Formula & Case & Method & Remark & Binding energy (positive if bound) relative to interstitial F 5.9 Å into the amorphous SiO2 (Fermi level at the VBM of orthorhombic Hf0.5Zr0.5O2) [eV] \\
\hline
an O vacancy with added F near the interface of orthorhombic Hf0.5Zr0.5O2(100) on amorphous SiO2 & 1.9 Å into the amorphous SiO2 from interface 1 & HSE06 & one site in one model; the defect moves or rebonds away from this site; a nearby site is lower; a lower state of another sort isn't counted; not checked against measurements & 3.38 \\